Simulation summary

Task: estimate the HSE06 on r2SCAN geometries result for an O atom (bonded to 1 In and 3 Zn; 3.99 Å from the defect) at an O vacancy holding two H (charge +2; as one H on metal and a hydroxyl; the missing O was bonded to 3 Zn; nearest metals Zn at 1.8 Å, Zn at 2.2 Å, Zn at 2.5 Å, Zn at 3.2 Å and In at 3.7 Å) in amorphous InGaZnO4 cooled from the melt at 270 K/ps (remark: such values missed their lab check; a learned potential made the glass).
Answer: quadrupole coupling C_Q of ¹⁷O -1.02 MHz